First-principles data

We ran HSE06 hybrid DFT on TiCo₂NiSi₅ in P3m1, no. 156 and found that its calculated band gap is 0.00 eV.